Computed values

α-cristobalite SiO2(101) with a single-silanol surface concentration of 4.9 × 10¹⁴ cm⁻², reaction O-BF2* + H2O → O-BF(OH)* + HF (co-reactant's ligand exchange; following O-H* + BF3 → O-BF2* + HF; the grafted B is bonded to one O of the surface), in-plane supercell area of 1.63 nm² by transition-state theory on HSE06-D3(BJ)//r2SCAN+rVV10 with a ωB97M-V cluster correction (remark: r2SCAN+rVV10 missed its lab check on barriers; the products lie above the transition state) -> log10 k for the surface reaction of the adsorbed reactant (k in s⁻¹, 300 °C) 5.7, log10 k for the surface reaction of the adsorbed reactant (k in s⁻¹, 400 °C) 6.7
amorphous-phase GeSe, reaction Ge-Se + H2 → Ge-H + H-Se of one molecule with one Ge-Se bond, scission of a representative 2.52 Å bond, with 3 Se around the attacked germanium and 2 Ge subtending 109° at the leaving selenium by rev-vdW-DF2 on r2SCAN+rVV10 geometries (remark: barely checked against measurements; a learned potential made the glass; probably about 0.2 eV too low, to judge by coupled cluster on molecules; the attacked bond doesn't fully break) -> barrier height from the molecule's lowest-energy configuration adjacent to the bond 1.43 eV
amorphous In-Ga-Zn-O (In:Ga:Zn = 2:3:1), O atom (bonded to 1 Ga and 2 Zn; 3.57 Å from the defect) at an O vacancy holding one H (charge -1; as H on metal; the missing O was bonded to 2 In and 1 Ga; nearest metals In at 1.6 Å, Ga at 2.4 Å, In at 2.4 Å, Ga at 2.8 Å and Zn at 3.1 Å) by r2SCAN meta-GGA (remark: such values missed their lab check; a learned potential made the glass; metals trap two of the electrons, and in HSE06 such forms are almost never as stable as charge +1) -> nuclear quadrupole coupling constant C_Q of ¹⁷O 4.67 MHz, quadrupolar asymmetry 0.57
zincblende ZnS(110) surface with one H2S adsorbed per surface Zn atom and 1/3 of the molecules dissociated to SH + H, band of the torsion of SH bonded to Zn (mixed with the torsion of SH2 bonded to Zn; one mode per cell) at the reacting site before the step S-H* + HfCl4 → S-HfCl3* + HCl, in-plane cell area of 1.2 nm² by rev-vdW-DF2 (remark: less sure, as it couples to atoms that were held) -> ω_harm 437 cm^-1
the gas-phase dissociative ionization e⁻ + Mo(NtBu)Br → Mo(NtBu)⁺ + Br + 2 e⁻ by CCSD(T)//ωB97X-D3(BJ) (remark: not checked against measurements; some of this molecule's thresholds have a large triples correction) -> thermochemical threshold at 0 K 10.38 eV
a single Hf adatom at a close-packed step of Rh(100) by DFT (PBEsol) (remark: the same calculation in r2SCAN+rVV10 missed its lab check on metal adatoms) -> E_ads at the step foot (vs. free atom, negative = bound) -9.430 eV
hydroxylated monoclinic HfO2(-111), with 2.3 terminal OH, 2.3 bridging OH and 2.3 H2O per nm², one impact of a neutral 25 eV Ar atom, incident along the normal, aimed at a point 0.1 Å from the highest Hf atom, on a line that passes 1.78 Å from O 1.0 Å below the top and 0.10 Å from Hf 2.1 Å below the top, slab at 0 K, depths below the host's highest atom, negative above it by r2SCAN molecular dynamics (remark: one trajectory, not a mean) -> projectile depth at 39.8 fs 0.22 angstrom, projectile depth at 48.8 fs -0.40 angstrom, projectile depth at 57.8 fs -1.03 angstrom, projectile depth at 66.8 fs -1.67 angstrom
4H-silicon carbide, substitutional Ca impurity at the C site, 4H, Ca substituting for C(h) in an off-center geometry, charge +3, 1 unpaired electron by DFT (PBEsol) (remark: rough, as its electronic state depends on the k-points) -> distance r(Ca–Si) to the 3rd nearest of the Si atoms adjacent to Ca or to its site before relaxation 2.65 angstrom, Ca–Si stretching force constant for the 3rd nearest Si among the neighbors of Ca and of its initial site 6.9 eV/Å², interatomic distance between Ca and the 4th nearest of the silicon atoms neighboring it or its starting position 2.77 angstrom, longitudinal spring constant between calcium and its 4th nearest silicon atom among the neighbors of its relaxed and initial positions 5.3 eV/Å²